Simulation summary

trigonal ordered NbTe0.25S1.75 (space group P3m1) | DFT (LDA) (remark: doubtful: it includes the strain energy of another functional's geometry) | energy of mixing from NbTe2 and NbS2 in the P-3m1 structure: 5.230 meV/atom